Relaxed structures from a DFT study of these cases:
- W on Ga's site with added H near the interface of amorphous SiO2 on amorphous InGaZnO4 (model 2)
- W on Ga's site near the interface of amorphous SiO2 on amorphous InGaZnO4 (model 2)

They can include metastable forms and reference structures, such as a clean host or a free molecule. Learned potentials proposed many of the starting structures, and made any amorphous part.

A periodic cell (Ga19In20O150Si35WZn20, charge -1), relaxed in r2SCAN:
245
Lattice="11 0 0 0 11 0 0 0 26.7144" pbc="T T T"
In 10.992 8.997 0.044
O 7.003 1.447 0.128
In 8.437 5.822 0.135
O 3.499 9.013 0.104
Zn 9.033 1.122 0.225
O 7.249 3.962 0.538
Zn 10.724 3.484 0.623
O 6.692 6.923 0.718
O 6.793 9.5 0.897
Zn 5.932 0.216 1.05
O 9.748 10.498 0.979
Ga 2.543 10.477 1.075
Zn 2.653 7.52 1.224
O 9.706 7.735 1.225
Zn 2.352 2.511 1.743
O 3.951 6.209 1.681
O 4.226 0.004 1.762
O 9.527 2.366 1.768
O 1.441 9.131 1.788
O 1.021 4.016 2.015
O 1.612 0.804 2.112
O 9.081 5.292 2.105
In 8.486 9.192 2.256
Zn 10.545 0.696 2.446
Zn 10.683 6.543 2.379
In 7.892 3.41 2.583
In 5.711 6.647 2.582
O 3.577 3.306 2.918
O 1.48 6.797 2.923
In 2.835 5.205 3.185
O 6.594 1.939 3.304
O 7.469 7.616 3.431
Ga 4.557 10.217 3.432
O 8.931 10.794 3.528
O 6.734 5.044 3.636
Ga 1.639 8.541 3.629
O 3.539 8.71 3.694
In 0.063 3.577 3.821
Ga 8.477 5.951 3.849
O 6.354 10.155 3.751
Zn 4.822 2.365 3.998
Zn 1.908 0.744 4.194
O 0.182 1.589 4.24
O 3.838 0.598 4.436
Ga 7.353 0.641 4.428
O 9.13 4.046 4.399
O 4.422 6.224 4.431
O 10.051 6.743 4.404
O 0.905 9.96 4.598
O 1.572 4.596 5.062
Zn 6.88 8.656 5.1
Zn 10.069 0.078 5.15
Ga 5.726 5.136 5.33
O 1.809 7.734 5.549
Ga 3.721 7.667 5.48
O 8.628 1.354 5.642
O 4.579 3.598 5.609
O 5.007 8.982 5.984
Ga 2.771 3.566 6.114
In 0.209 6.303 6.113
O 6.666 6.764 6.104
O 8.292 9.572 6.085
O 6.164 0.936 6.184
O 2.446 1.737 6.35
In 9.041 3.264 6.436
O 7.023 4.248 6.415
Ga 1.078 9.421 6.444
In 4.269 0.056 6.458
O 10.972 10.915 6.926
O 9.52 5.306 7.108
O 4.044 6.593 7.079
Zn 6.118 2.677 7.168
Zn 7.852 0.413 7.276
O 10.945 2.959 7.315
Ga 7.741 5.829 7.305
O 2.663 9.868 7.252
Ga 0.915 1.398 7.399
O 10.847 8.281 7.434
Zn 5.593 7.761 7.507
Ga 9.048 8.844 7.554
O 2.7 4.071 7.906
O 8.014 2.305 8.133
O 1.101 6.127 8.145
Ga 2.974 5.933 8.382
O 8.208 7.432 8.412
O 4.44 0.563 8.548
Zn 0.568 4.275 8.57
Zn 3.353 2.399 8.789
O 8.383 10.15 8.765
O 5.332 3.011 8.915
O 7.067 5.359 9.045
O 1.675 1.399 9.107
O 5.374 8.642 9.143
In 3.514 9.7 9.147
Ga 0.622 7.749 9.217
O 2.611 7.697 9.532
Ga 8.588 2.723 9.819
Ga 5.637 4.581 9.807
Ga 8.681 6.127 9.858
O 3.993 5.482 9.976
O 0.548 9.51 10.016
Zn 9.906 10.562 9.954
O 9.924 1.494 10.141
In 7.123 8.935 10.215
In 5.36 1.194 10.34
O 10.337 6.972 10.287
Ga 0.651 2.049 10.494
O 0.875 3.873 10.461
O 9.143 4.391 10.451
O 3.822 2.67 10.906
O 3.533 10.626 11.043
O 7.292 2.123 11.073
Ga 3.606 7.212 11.091
O 7.851 7.115 11.236
O 6.167 10.516 11.385
O 8.835 9.732 11.497
Zn 10.683 4.833 11.709
In 1.581 10.144 11.736
O 5.554 4.6 11.767
W 3.406 4.179 11.87
O 5.202 7.741 11.948
O 0.82 1.076 12.045
O 2.573 5.83 11.974
In 9.667 7.946 12.281
O 2.685 8.345 12.329
In 7.776 0.406 12.379
Zn 6.882 3.361 12.617
In 4.457 9.671 12.739
O 2.136 3.394 12.772
In 6.679 6.462 12.841
O 10.761 6.306 12.926
Zn 1.424 7.126 13.286
O 0.331 9.099 13.41
O 6.326 1.753 13.5
O 7.907 4.769 13.539
O 10.202 3.505 13.572
O 9.14 0.746 13.83
In 0.707 2.088 13.82
O 2.474 10.586 13.801
O 8.161 7.67 13.921
O 5.536 10.45 14.305
In 3.721 5.149 14.382
Si 9.071 4.15 14.54
Si 1.217 9.92 14.527
O 5.462 6.403 14.597
Si 5.665 0.981 14.771
O 0.262 0.152 15.091
O 2.335 6.593 15.089
Si 9.605 0.05 15.18
O 4.247 1.702 15.151
O 1.827 2.889 15.318
O 8.203 3.089 15.427
Si 8.239 8.193 15.448
O 9.054 9.575 15.425
O 9.774 5.046 15.725
O 4.133 8.338 15.845
O 1.549 8.996 15.813
Si 5.426 7.371 15.91
Si 3.199 2.548 16.013
O 6.725 8.285 16.044
O 6.616 1.14 16.1
Si 2.612 7.829 16.126
O 3.967 4.065 16.257
O 9.24 0.911 16.487
Si 7.979 1.917 16.505
O 8.994 7.308 16.557
Si 9.414 5.855 17.084
O 5.188 6.294 17.119
O 2.951 1.921 17.458
Si 4.705 4.815 17.538
O 2.532 7.477 17.692
O 8.224 5.133 17.921
O 8.006 2.482 18.021
O 5.928 3.912 17.988
O 10.596 6.093 18.169
O 0.662 0.778 18.362
Si 7.438 3.881 18.568
Si 1.943 1.761 18.692
O 3.625 4.849 18.71
O 1.375 3.177 19.227
O 9.867 9.735 19.243
Si 2.558 7.887 19.258
Si 10.819 0.038 19.546
O 2.988 9.422 19.497
Si 10.847 6.503 19.727
O 2.901 1.067 19.799
O 1.101 7.513 19.824
O 3.607 7.018 20.114
O 7.433 3.918 20.178
Si 3.778 5.425 20.224
O 9.876 1.111 20.326
O 9.655 7.381 20.411
O 0.119 5.109 20.529
Si 2.564 10.643 20.483
Si 9.274 8.951 20.586
O 0.965 10.557 20.602
Si 1.242 3.938 20.657
O 5.248 5.203 20.776
O 7.682 9.018 20.939
O 2.637 4.668 21.069
Si 6.504 4.432 21.412
O 0.962 2.777 21.744
O 7.741 0.509 21.848
Si 9.363 0.56 21.773
O 9.815 9.952 21.803
O 3.216 10.639 21.93
O 5.897 3.183 22.236
Si 7.213 9.986 22.192
O 7.301 5.468 22.32
O 5.621 9.844 22.274
O 10.007 1.481 22.925
Si 4.402 10.608 23.007
Si 0.44 2.216 23.165
O 9.61 4.988 23.401
O 8.802 7.409 23.355
O 4.957 1.054 23.455
Si 5.349 2.606 23.629
Si 8.259 5.885 23.555
O 7.832 9.733 23.672
O 1.364 1.174 24.004
O 3.976 3.329 24.16
O 0.458 3.454 24.178
O 0.948 5.968 24.256
O 3.826 9.851 24.296
Si 8.86 8.676 24.37
Si 10.775 4.868 24.493
O 6.504 2.858 24.744
O 3.237 7.296 24.775
O 10.305 9.171 24.81
O 7.585 5.661 24.97
Si 3.988 8.63 25.339
Si 2.066 6.337 25.371
O 5.582 8.354 25.419
Si 1.207 1.234 25.639
Si 3.475 3.484 25.697
O 8.143 8.229 25.773
O 2.759 4.919 25.885
O 10.243 4.876 26.04
O 10.791 1.809 26.17
O 2.395 2.319 26.209
O 1.532 10.77 26.231
Si 6.396 2.917 26.372
Si 6.723 8.276 26.538
O 4.778 3.153 26.642
O 1.309 7.121 26.561

A periodic cell (Ga19In20O150Si35WZn20, charge +2, net moment 1 μB), relaxed in r2SCAN:
245
Lattice="11 0 0 0 11 0 0 0 26.7144" pbc="T T T"
In 8.438 5.847 0.091
Zn 8.982 1.163 0.164
O 6.972 1.47 0.183
Zn 10.691 3.512 0.639
O 7.256 3.982 0.566
O 6.689 6.947 0.69
O 9.675 10.483 0.848
Zn 5.818 0.18 0.901
O 6.714 9.493 0.885
Zn 2.704 7.584 1.145
Ga 2.527 10.515 1.051
O 9.745 7.736 1.195
Zn 2.334 2.578 1.687
O 3.981 6.285 1.666
O 4.168 0.082 1.788
O 9.564 2.347 1.846
O 1.458 9.169 1.766
O 0.977 4.054 2.047
O 9.087 5.337 2.094
In 8.48 9.178 2.137
O 1.506 0.879 2.173
Zn 10.537 0.602 2.255
Zn 10.751 6.516 2.301
In 7.934 3.489 2.581
In 5.759 6.693 2.561
O 3.515 3.334 2.937
O 1.518 6.835 2.909
In 2.892 5.277 3.178
O 6.609 2.062 3.334
O 7.498 7.709 3.432
O 9.028 10.812 3.422
Ga 4.568 10.362 3.487
Ga 1.645 8.578 3.59
O 6.807 5.139 3.694
O 3.537 8.859 3.746
Ga 8.521 6.039 3.825
O 6.369 10.261 3.807
In 0.128 3.546 3.862
Zn 4.827 2.468 4.025
Zn 1.918 0.714 4.111
Ga 7.485 0.704 4.21
O 9.195 4.045 4.403
O 4.499 6.37 4.374
O 10.1 6.771 4.388
O 3.832 0.708 4.526
O 0.831 9.998 4.519
O 0.464 1.771 4.852
O 1.589 4.696 5.089
Zn 6.891 8.71 5.14
Zn 9.96 10.883 5.187
Ga 5.76 5.285 5.376
Ga 3.768 7.803 5.444
O 4.616 3.773 5.524
O 1.823 7.826 5.521
O 8.581 1.322 5.59
Ga 2.876 3.773 6.147
In 0.283 6.352 6.062
O 5.067 9.101 6.056
O 8.395 9.596 6.058
O 6.694 6.845 6.208
In 8.944 3.269 6.385
Ga 1.082 9.476 6.37
O 6.101 1.128 6.538
O 7.014 4.314 6.516
In 4.306 0.179 6.592
O 2.624 1.966 6.651
Ga 0.808 1.605 6.803
O 10.992 10.961 6.919
O 4.039 6.684 6.953
O 9.548 5.348 7.109
O 2.638 10.056 7.138
Zn 7.806 0.449 7.275
O 10.791 2.969 7.432
Ga 7.753 5.877 7.406
O 10.877 8.322 7.397
Zn 6.118 2.845 7.454
Zn 5.451 7.874 7.618
Ga 9.083 8.857 7.558
O 2.903 4.287 7.889
O 8.06 2.312 8.206
O 1.044 6.085 8.163
Ga 3.011 6.09 8.363
Zn 10.924 4.548 8.488
O 8.263 7.471 8.472
Zn 3.232 2.58 8.745
O 4.29 0.714 8.795
O 8.425 10.181 8.764
Ga 0.68 7.756 9.14
O 2.569 7.936 9.139
O 5.291 3.198 9.217
O 7.325 5.223 9.175
In 2.63 10.403 9.17
O 1.703 1.381 9.275
O 5.43 8.538 9.383
Ga 8.714 2.731 9.847
O 4.296 6.074 9.775
Ga 8.79 6.212 9.921
O 0.658 9.601 9.946
Ga 5.657 4.865 9.994
Zn 9.926 10.503 9.992
O 9.715 4.358 10.206
In 7.226 9.007 10.243
In 5.524 1.399 10.342
O 10.388 7.149 10.335
O 9.897 1.424 10.492
Ga 3.984 7.832 10.526
O 3.026 3.819 10.58
Ga 0.7 1.546 10.738
O 3.462 9.829 11.037
O 7.428 2.249 11.145
O 7.91 7.155 11.292
O 6.249 10.682 11.358
O 8.884 9.737 11.558
O 5.986 4.839 11.804
O 2.46 7.424 11.827
In 1.571 9.363 11.904
O 1.044 3.03 11.959
Zn 10.554 4.489 12.009
O 4.184 1.931 12.069
O 0.992 0.428 12.172
W 2.974 3.265 12.217
O 5.091 7.883 12.237
In 7.936 0.506 12.395
In 9.697 7.885 12.379
Zn 6.816 3.423 12.747
In 4.681 9.945 12.746
In 6.747 6.473 12.91
O 10.624 6.094 12.979
O 3.485 4.678 13.132
In 3.531 6.75 13.412
O 0.29 8.797 13.614
In 0.433 1.713 13.733
O 6.662 1.78 13.691
O 7.976 4.777 13.732
O 10.226 3.432 13.811
O 2.65 9.816 13.844
O 9.421 0.681 13.853
O 8.213 7.663 13.99
O 2.31 2.596 14.294
O 5.877 10.43 14.299
O 5.342 6.441 14.492
Zn 0.432 6.084 14.628
Si 9.073 4.129 14.722
Si 1.272 9.602 14.659
Si 5.924 0.934 14.885
O 0.411 10.946 15.133
O 2.176 6.53 15.197
O 4.438 1.455 15.253
Si 9.733 10.959 15.271
Si 8.188 8.183 15.523
O 8.967 9.595 15.518
Si 3.273 2.498 15.643
O 8.29 3.138 15.7
O 9.958 5.128 15.787
Si 5.386 7.221 15.919
O 4.05 8.155 15.921
O 4.01 3.885 16.099
O 6.665 8.179 16.064
O 1.476 8.868 16.078
O 6.838 1.018 16.23
Si 2.547 7.687 16.322
O 9.46 0.947 16.493
O 8.993 7.297 16.601
Si 8.141 1.859 16.674
O 2.328 1.996 16.855
O 5.276 6.083 17.047
Si 9.441 5.886 17.213
Si 4.741 4.586 17.378
O 2.507 7.283 17.849
O 6.014 3.749 17.904
O 8.285 5.042 17.926
O 0.523 0.657 18.216
O 8.146 2.385 18.186
O 10.641 6.157 18.24
Si 1.795 1.68 18.351
Si 7.475 3.795 18.606
O 3.685 4.679 18.582
O 1.308 3.032 19.106
O 2.947 0.925 19.226
O 9.913 9.624 19.27
Si 2.604 7.771 19.4
Si 10.828 10.966 19.512
O 3.091 9.294 19.561
Si 10.898 6.453 19.841
O 1.149 7.456 20.008
Si 3.819 5.233 20.106
O 3.661 6.833 20.139
O 7.498 3.878 20.207
O 9.898 1.042 20.298
Si 2.666 10.697 20.267
O 0.15 4.99 20.503
O 9.687 7.304 20.512
O 1.075 10.609 20.496
Si 1.252 3.783 20.55
Si 9.315 8.885 20.634
O 5.272 5.014 20.684
O 2.672 4.462 20.926
O 7.719 8.969 20.951
Si 6.525 4.361 21.417
O 0.989 2.657 21.68
O 3.365 10.973 21.685
O 7.766 0.477 21.802
Si 9.388 0.519 21.75
O 9.873 9.919 21.813
O 5.617 9.854 22.193
Si 7.21 9.972 22.152
O 5.947 3.116 22.27
O 7.245 5.456 22.325
O 10.011 1.45 22.908
Si 4.403 10.663 22.881
Si 0.443 2.188 23.119
O 9.563 4.979 23.404
O 8.764 7.401 23.35
O 5.006 1.011 23.544
Si 8.215 5.882 23.543
Si 5.373 2.575 23.66
O 7.806 9.738 23.651
O 1.357 1.18 24.023
O 0.449 3.452 24.111
O 3.726 9.803 24.07
O 3.985 3.296 24.178
O 0.914 5.97 24.258
Si 8.833 8.683 24.337
Si 10.752 4.851 24.463
O 6.507 2.872 24.791
O 3.213 7.302 24.756
O 10.293 9.158 24.761
O 7.543 5.68 24.969
Si 3.944 8.682 25.215
Si 2.049 6.339 25.347
O 5.543 8.419 25.362
Si 1.165 1.285 25.638
Si 3.473 3.5 25.696
O 8.121 8.267 25.765
O 2.75 4.931 25.879
O 10.231 4.862 26.027
O 10.748 1.859 26.181
O 2.366 2.352 26.25
O 1.461 10.833 26.279
Si 6.377 2.946 26.406
Si 6.677 8.289 26.48
O 1.315 7.134 26.558
O 4.758 3.179 26.679
In 0 8.982 26.675
O 3.474 9.124 26.704

A periodic cell (Ga19In20O150Si35WZn20, charge +1), relaxed in r2SCAN:
245
Lattice="11 0 0 0 11 0 0 0 26.7144" pbc="T T T"
In 10.993 9.015 0.049
In 8.418 5.789 0.101
O 3.519 9.025 0.122
Zn 9.036 1.151 0.232
O 7.004 1.448 0.166
Zn 10.742 3.503 0.611
O 7.254 3.95 0.557
O 6.699 6.896 0.732
Zn 5.894 0.158 0.937
O 6.788 9.468 0.903
O 9.744 10.529 0.993
Ga 2.552 10.483 1.073
Zn 2.666 7.531 1.214
O 9.73 7.791 1.28
Zn 2.374 2.53 1.701
O 3.957 6.22 1.698
O 4.233 0.024 1.766
O 9.566 2.4 1.812
O 1.458 9.144 1.805
O 1.039 4.048 2.014
O 1.625 0.823 2.118
O 9.09 5.32 2.102
In 8.488 9.223 2.256
Zn 10.566 0.703 2.436
Zn 10.707 6.557 2.355
In 7.908 3.431 2.591
In 5.725 6.649 2.582
O 3.522 3.293 2.985
O 1.487 6.807 2.951
In 2.833 5.216 3.183
O 6.617 2.002 3.379
O 7.47 7.638 3.442
Ga 4.575 10.244 3.432
O 8.946 10.81 3.548
O 6.759 5.067 3.647
Ga 1.652 8.557 3.627
O 3.554 8.737 3.717
In 0.061 3.567 3.778
Ga 8.497 5.983 3.835
O 6.367 10.182 3.768
Zn 4.831 2.387 4.011
Zn 1.933 0.75 4.154
O 0.218 1.605 4.269
Ga 7.375 0.662 4.433
O 9.165 4.063 4.408
O 4.436 6.239 4.429
O 10.062 6.757 4.424
O 3.849 0.612 4.451
O 0.928 9.972 4.606
Zn 10.097 0.105 5.149
O 1.55 4.603 5.077
Zn 6.887 8.68 5.101
Ga 5.741 5.154 5.329
Ga 3.733 7.689 5.47
O 4.583 3.632 5.624
O 1.815 7.745 5.568
O 8.644 1.362 5.658
O 5.018 9.003 5.995
Ga 2.774 3.591 6.117
In 0.22 6.313 6.112
O 6.674 6.772 6.11
O 8.287 9.585 6.109
O 6.17 0.949 6.211
O 2.498 1.764 6.412
In 9.061 3.273 6.436
O 7.046 4.258 6.405
Ga 1.092 9.434 6.446
In 4.279 0.073 6.466
O 10.992 10.929 6.925
O 9.538 5.318 7.102
O 4.045 6.619 7.064
Zn 6.141 2.695 7.159
Zn 7.869 0.414 7.28
O 10.96 2.971 7.326
Ga 7.758 5.835 7.298
O 2.676 9.889 7.262
Ga 0.93 1.41 7.405
O 10.849 8.3 7.438
Zn 5.605 7.767 7.496
Ga 9.046 8.847 7.567
O 2.701 4.1 7.911
O 8.023 2.308 8.137
O 1.099 6.138 8.141
Ga 2.978 5.962 8.364
O 8.208 7.429 8.407
O 4.461 0.564 8.568
Zn 0.589 4.279 8.595
Zn 3.348 2.41 8.771
O 8.369 10.142 8.783
O 5.338 3.028 8.899
O 7.089 5.343 9.031
O 1.686 1.399 9.113
O 5.382 8.643 9.129
In 3.532 9.707 9.148
Ga 0.612 7.761 9.213
O 2.598 7.727 9.523
Ga 8.598 2.718 9.822
Ga 5.639 4.602 9.791
O 4.029 5.546 9.932
Ga 8.686 6.121 9.856
O 0.508 9.512 10.024
Zn 9.868 10.565 9.996
O 9.932 1.491 10.132
In 7.102 8.925 10.23
In 5.394 1.246 10.314
O 10.319 6.996 10.273
O 9.148 4.386 10.449
Ga 0.659 2.033 10.502
O 0.874 3.858 10.481
O 3.844 2.66 10.879
O 3.497 10.579 11.043
O 7.289 2.118 11.064
Ga 3.613 7.198 11.071
O 7.834 7.104 11.219
O 6.134 10.548 11.32
O 8.775 9.716 11.51
In 1.556 10.111 11.733
O 5.55 4.601 11.751
Zn 10.66 4.773 11.754
W 3.419 4.151 11.881
O 2.584 5.779 11.936
O 5.21 7.772 11.911
O 0.819 1.054 12.046
In 9.652 7.934 12.282
O 2.672 8.291 12.318
In 7.688 0.372 12.427
Zn 6.899 3.373 12.613
O 2.174 3.33 12.772
In 6.67 6.467 12.836
In 4.402 9.651 12.754
O 10.759 6.298 12.902
Zn 1.42 7.09 13.298
O 0.316 9.087 13.367
O 6.277 1.783 13.471
O 10.211 3.508 13.547
O 7.926 4.779 13.503
O 9.121 0.73 13.791
In 0.694 2.067 13.826
O 2.478 10.528 13.784
O 8.151 7.665 13.895
O 5.594 10.461 14.213
In 3.705 5.113 14.409
Si 9.076 4.155 14.527
Si 1.199 9.889 14.507
O 5.438 6.393 14.55
Si 5.652 0.985 14.75
O 0.25 0.138 15.04
O 4.215 1.642 15.148
O 2.318 6.564 15.081
Si 9.588 0.04 15.15
O 1.826 2.874 15.3
O 8.199 3.08 15.38
Si 8.224 8.183 15.431
O 9.039 9.565 15.386
O 9.775 5.044 15.71
O 4.109 8.328 15.783
O 1.511 8.955 15.781
Si 5.403 7.358 15.875
Si 3.183 2.51 16.021
O 6.701 8.274 15.998
O 6.62 1.136 16.058
Si 2.596 7.81 16.116
O 3.967 4.021 16.248
O 9.24 0.915 16.446
Si 7.978 1.92 16.479
O 8.978 7.297 16.53
Si 9.408 5.852 17.079
O 5.156 6.271 17.065
O 2.922 1.889 17.458
Si 4.695 4.795 17.532
O 2.543 7.485 17.681
O 8.213 5.125 17.898
O 8.006 2.481 17.989
O 5.927 3.905 17.974
O 10.584 6.099 18.162
O 0.641 0.765 18.375
Si 7.436 3.874 18.559
Si 1.923 1.744 18.709
O 3.614 4.842 18.695
O 1.365 3.167 19.23
Si 2.558 7.884 19.256
O 9.847 9.73 19.262
O 2.985 9.418 19.497
Si 10.806 0.026 19.568
Si 10.841 6.501 19.726
O 2.888 1.058 19.812
O 1.099 7.506 19.807
O 3.61 7.009 20.099
O 7.433 3.902 20.167
Si 3.774 5.416 20.215
O 9.87 1.102 20.355
O 9.653 7.374 20.421
O 0.114 5.105 20.522
Si 2.555 10.63 20.494
Si 9.266 8.941 20.608
O 0.956 10.54 20.614
Si 1.236 3.936 20.657
O 5.247 5.184 20.753
O 7.676 9.005 20.969
O 2.634 4.664 21.063
Si 6.507 4.429 21.399
Si 9.364 0.548 21.803
O 0.958 2.786 21.758
O 9.81 9.938 21.83
O 7.742 0.498 21.894
O 3.203 10.62 21.944
Si 7.209 9.974 22.218
O 5.91 3.195 22.254
O 7.31 5.478 22.292
O 5.616 9.843 22.297
O 10.016 1.469 22.953
Si 4.395 10.612 23.013
Si 0.442 2.218 23.174
O 9.602 4.963 23.406
O 8.827 7.389 23.376
O 4.936 1.066 23.456
Si 8.256 5.871 23.54
Si 5.348 2.609 23.633
O 7.814 9.702 23.707
O 1.374 1.185 24.025
O 3.982 3.343 24.18
O 0.463 3.451 24.204
O 0.937 5.976 24.274
O 3.838 9.868 24.325
Si 8.863 8.659 24.382
Si 10.771 4.865 24.492
O 6.495 2.837 24.768
O 3.223 7.307 24.799
O 10.297 9.182 24.833
O 7.56 5.637 24.949
Si 3.992 8.634 25.345
Si 2.053 6.343 25.386
O 5.582 8.331 25.433
Si 1.209 1.243 25.65
Si 3.478 3.499 25.708
O 8.16 8.18 25.795
O 2.751 4.927 25.911
O 10.237 4.884 26.046
O 10.798 1.819 26.204
O 2.399 2.329 26.242
O 1.526 10.778 26.251
Si 6.387 2.912 26.387
Si 6.73 8.242 26.538
O 1.3 7.124 26.587
O 4.773 3.164 26.673

A periodic cell (Ga19HIn20O150Si35WZn20, charge +4), relaxed in r2SCAN:
246
Lattice="11 0 0 0 11 0 0 0 26.7144" pbc="T T T"
O 7.016 1.425 0.13
In 8.42 5.825 0.076
O 7.288 3.93 0.57
Zn 10.728 3.53 0.651
O 6.675 6.923 0.693
Zn 5.814 0.157 0.847
O 9.642 10.5 0.803
O 6.702 9.471 0.883
Ga 2.532 10.526 1.037
Zn 2.714 7.611 1.129
O 9.755 7.777 1.207
Zn 2.386 2.579 1.685
O 3.951 6.299 1.68
O 4.177 0.102 1.775
O 1.477 9.177 1.77
O 1.067 4.111 2.034
Zn 10.51 0.648 2.139
O 9.771 2.502 2.116
O 9.079 5.374 2.102
In 8.47 9.185 2.123
O 1.507 0.895 2.156
Zn 10.742 6.554 2.298
In 7.95 3.521 2.595
In 5.737 6.692 2.559
O 3.535 3.333 2.974
O 1.481 6.851 2.972
In 2.827 5.26 3.136
O 6.632 2.086 3.331
O 7.469 7.729 3.427
O 9.043 10.817 3.399
Ga 4.569 10.386 3.47
Ga 1.655 8.6 3.588
In 0.044 3.475 3.738
O 6.797 5.152 3.696
Ga 8.51 6.073 3.832
O 3.549 8.876 3.758
O 6.366 10.286 3.815
Zn 4.853 2.477 4.04
Zn 1.914 0.727 4.078
Ga 7.512 0.713 4.171
O 4.483 6.357 4.385
O 10.048 6.879 4.41
O 3.824 0.716 4.532
O 9.203 4.142 4.451
O 0.856 10.009 4.537
O 0.473 1.785 4.86
O 1.562 4.674 5.085
Zn 6.901 8.742 5.117
Zn 10.008 10.949 5.141
Ga 5.756 5.295 5.367
Ga 3.778 7.807 5.426
O 8.589 1.354 5.563
O 4.636 3.754 5.59
O 1.84 7.833 5.566
In 0.281 6.332 5.979
Ga 2.862 3.78 6.131
O 5.066 9.112 6.07
O 8.36 9.655 6.088
O 6.712 6.88 6.196
In 8.938 3.288 6.382
Ga 1.088 9.489 6.381
O 6.086 1.125 6.542
O 7.015 4.348 6.521
In 4.296 0.171 6.58
O 2.619 1.986 6.699
Ga 0.794 1.633 6.774
O -0.001 10.982 6.917
O 4.09 6.692 6.96
O 9.557 5.361 7.114
Zn 7.81 0.456 7.235
O 2.642 10.046 7.191
Zn 6.07 2.865 7.374
Ga 7.781 5.915 7.369
O 10.871 8.367 7.419
O 10.758 2.947 7.479
Zn 5.494 7.907 7.593
Ga 9.084 8.893 7.554
O 2.887 4.325 7.889
O 1 6.111 8.095
O 8.036 2.312 8.2
Ga 2.93 6.147 8.237
Zn 10.922 4.557 8.46
O 8.282 7.491 8.478
Zn 3.229 2.608 8.733
O 4.314 0.708 8.804
O 8.415 10.185 8.794
O 7.366 5.247 9.143
Ga 0.664 7.768 9.114
O 5.282 3.198 9.199
O 2.575 7.834 9.172
In 2.614 10.48 9.19
O 1.743 1.43 9.343
O 5.457 8.334 9.436
Ga 8.739 2.702 9.823
O 4.232 5.919 9.879
Ga 8.827 6.218 9.912
O 0.683 9.6 9.947
Ga 5.806 4.792 9.982
Zn 9.93 10.496 10.005
O 9.716 4.352 10.21
In 7.242 8.973 10.239
In 5.556 1.396 10.317
H 3.623 5.274 10.343
O 10.412 7.153 10.342
O 9.917 1.415 10.484
O 2.968 3.892 10.645
Ga 3.959 7.866 10.574
Ga 0.705 1.568 10.776
O 3.463 9.802 11.017
O 7.435 2.221 11.126
O 7.927 7.13 11.293
O 6.236 10.653 11.328
O 8.877 9.717 11.56
O 6.022 4.822 11.786
O 2.487 7.399 11.856
In 1.568 9.351 11.903
O 4.183 1.949 12.031
O 1.038 3.032 11.999
Zn 10.538 4.483 12.03
O 1.006 0.424 12.183
W 2.973 3.257 12.285
O 5.086 7.878 12.258
In 7.898 0.463 12.42
In 9.692 7.866 12.405
Zn 6.849 3.412 12.756
In 4.673 9.936 12.755
In 6.758 6.463 12.919
O 10.651 6.092 12.986
O 3.556 4.665 13.15
In 3.529 6.758 13.489
O 0.289 8.813 13.576
O 6.648 1.772 13.673
O 8.001 4.769 13.706
O 9.413 0.652 13.832
In 0.421 1.7 13.753
O 10.225 3.417 13.831
O 2.652 9.803 13.824
O 8.21 7.661 13.989
O 2.323 2.594 14.275
O 5.91 10.43 14.261
O 5.369 6.393 14.49
Si 1.269 9.596 14.646
Si 9.063 4.113 14.736
Zn 0.396 6.027 14.676
Si 5.922 0.928 14.883
O 0.407 10.938 15.12
O 4.422 1.425 15.229
O 2.148 6.492 15.206
Si 9.723 10.949 15.266
Si 8.18 8.175 15.531
O 8.965 9.584 15.514
Si 3.276 2.482 15.658
O 8.245 3.131 15.687
O 9.944 5.108 15.799
O 4.032 8.101 15.836
Si 5.39 7.19 15.916
O 6.649 8.175 16.049
O 1.468 8.844 16.048
O 4.02 3.862 16.102
O 6.832 1.003 16.222
Si 2.536 7.663 16.32
O 9.457 0.962 16.464
O 8.982 7.278 16.594
Si 8.129 1.855 16.676
O 2.3 1.983 16.837
O 5.267 6.069 17.048
Si 9.428 5.877 17.235
Si 4.738 4.569 17.394
O 2.536 7.298 17.848
O 6.01 3.732 17.911
O 8.27 5.029 17.927
O 0.501 0.654 18.213
O 8.145 2.375 18.183
O 10.636 6.154 18.242
Si 1.776 1.671 18.351
Si 7.469 3.78 18.62
O 3.67 4.674 18.581
O 1.3 3.025 19.107
O 2.938 0.916 19.206
O 9.9 9.621 19.275
Si 2.611 7.774 19.413
Si 10.817 10.962 19.518
O 3.101 9.293 19.572
Si 10.899 6.453 19.848
O 1.146 7.462 19.992
Si 3.814 5.222 20.112
O 3.654 6.82 20.148
O 7.504 3.861 20.216
O 9.89 1.039 20.308
Si 2.663 10.699 20.266
O 0.155 4.99 20.504
O 9.686 7.299 20.517
O 1.071 10.607 20.491
Si 1.248 3.776 20.554
Si 9.308 8.879 20.641
O 5.276 5.002 20.664
O 2.674 4.441 20.931
O 7.712 8.955 20.959
Si 6.522 4.354 21.415
O 0.969 2.661 21.691
O 3.357 10.993 21.683
O 7.753 0.466 21.813
Si 9.373 0.511 21.756
O 9.863 9.913 21.822
O 5.6 9.844 22.185
Si 7.193 9.96 22.151
O 5.938 3.111 22.265
O 7.243 5.452 22.321
O 9.99 1.442 22.923
Si 4.394 10.662 22.872
Si 0.423 2.181 23.122
O 9.556 4.963 23.418
O 8.775 7.388 23.365
Si 8.209 5.871 23.541
O 5.008 0.999 23.553
Si 5.371 2.563 23.652
O 7.776 9.723 23.661
O 1.329 1.168 24.035
O 0.429 3.426 24.145
O 3.714 9.798 24.061
O 3.986 3.283 24.185
O 0.914 5.949 24.279
Si 8.816 8.676 24.337
Si 10.745 4.838 24.475
O 6.516 2.863 24.779
O 3.204 7.296 24.773
O 10.257 9.206 24.773
O 7.523 5.664 24.965
Si 3.938 8.681 25.203
Si 2.051 6.322 25.362
O 5.534 8.407 25.362
Si 1.147 1.285 25.642
Si 3.48 3.485 25.7
O 8.117 8.241 25.773
O 2.765 4.919 25.9
O 10.223 4.853 26.045
O 10.714 1.844 26.221
O 2.35 2.348 26.26
O 1.431 10.832 26.29
Si 6.395 2.918 26.39
Si 6.666 8.262 26.476
Zn 8.949 1.002 26.565
O 1.311 7.122 26.575
O 4.772 3.135 26.682
In 0.01 8.972 26.657
O 3.475 9.144 26.695
